DFT results

We ran r²SCAN with HSE06 band edges on W/GaSb(110) (remark: this method failed a lab check: a barrier's change between two contacts on one III–V crystal; this method failed a lab check: a barrier's change between two nitrides or other such compounds on Si or Ge) and found that its n-type barrier height is 0.150 eV and its p-type barrier height is 0.387 eV.
We ran r²SCAN+rVV10 with HSE06 band edges on Au(111)/Sr-terminated SrHfO3(010) and found that its n-type barrier height is 3.78 eV.
We ran r²SCAN+rVV10 on cubic TiN(100) grown on orthorhombic Ba5Sb4(100) (remark: this method failed a lab check: work of separation) and found that its ideal work of separation (W_sep) is 0.755 J/m².
We ran HSE06 + SOC on the Ga0.5625In0.4375As/AlAs heterojunction on In0.375Al0.625As(110) and found that its conduction band offset Ec(AlAs) − Ec(In0.4375Ga0.5625As) is 0.668 eV, its valence band offset Ev(In0.4375Ga0.5625As) − Ev(AlAs) is 0.469 eV, its calculated Eg(In0.4375Ga0.5625As) is 0.724 eV and its calculated Eg(AlAs) is 1.86 eV.
When tetragonal FePt(001) grown on orthorhombic V2B3(010) is calculated with r²SCAN+rVV10, the ideal work of separation (W_sep) is 4.65 J/m², the shortest nearest-neighbor distance across the interface is 2.30 angstrom and the contact potential difference (CPD) is 0.474 eV.
We ran r²SCAN+rVV10 on Fm-3m LaS(100) on Fm-3m Co2MnSi(110), fit 2 and found that its ideal work of separation (W_sep) is 1.97 J/m², its shortest nearest-neighbor distance across the interface is 2.74 angstrom and its contact potential difference (CPD) is -2.73 eV.
We ran r²SCAN+rVV10 on cubic V3Sb(111) grown on fcc Cu(111), lattice match 2 and found that its ideal work of separation (W_sep) is 3.29 J/m², its shortest nearest-neighbor distance across the interface is 2.46 angstrom and its contact potential difference (CPD) is -1.00 eV.
We ran r²SCAN+rVV10 with HSE06 band edges on Cmce Bi2TeO6(110) on P-3c1 Mg4Ta2O9(0001) and found that its valence band offset Ev(Bi2TeO6) − Ev(Mg4Ta2O9) is 0.497 eV and its conduction band offset Ec(Bi2TeO6) − Ec(Mg4Ta2O9) is -2.42 eV.
When cubic LiBr(100) grown on cubic ZnSe2(100) is calculated with r²SCAN+rVV10, the ideal work of separation (W_sep) is 0.208 J/m², the shortest nearest-neighbor distance across the interface is 3.00 angstrom and the interface dipole is 0.0839 eV.
When rhombohedral Sb2Te3(0001) grown on monoclinic HfSe3(001) is calculated with r²SCAN+rVV10, the ideal work of separation (W_sep) is 0.301 J/m², the shortest nearest-neighbor distance across the interface is 3.81 angstrom and the interface dipole is -0.205 eV.
When a 4H-SiC channel with an a-Hf0.9Sr0.1O1.9 dielectric is calculated with dielectric-dependent PBE0 (remark: a learned potential made the glass), the calculated electronic band gap of the insulating layer is 6.13 eV.
We ran r²SCAN+rVV10 with HSE06 band edges on a film of rutile RuO2(101) on orthorhombic BaCO3(100) (remark: this method failed a lab check: a barrier's change between two metals on one substrate) and found that its n-type barrier height is 3.41 eV and its p-type barrier height is 2.86 eV.
When a 4H-SiC channel with an a-Ge2Nb2O9 dielectric is calculated with r²SCAN with hybrid band edges (remark: a learned potential made the glass), the ΔEv (barrier for holes) is 3.07 eV.
When Pmn21 AgCu2PS4(110) on F-43m ScPdSb(100) is calculated with r²SCAN+rVV10, the ideal work of separation (W_sep) is 0.827 J/m², the shortest nearest-neighbor distance across the interface is 2.44 angstrom and the interface dipole is 0.249 eV.
When P63/mmc WS2(0001) on Fm-3m PbTe(100) is calculated with r²SCAN+rVV10 with HSE06 band edges, the valence band offset Ev(WS2) − Ev(PbTe) is -0.685 eV and the conduction band offset Ec(WS2) − Ec(PbTe) is 0.434 eV.
We ran r²SCAN+rVV10 on hexagonal YCuO2(11-20) grown on cubic InP(100) and found that its ideal work of separation (W_sep) is 1.14 J/m², its shortest nearest-neighbor distance across the interface is 2.20 angstrom and its interface dipole is -1.43 eV.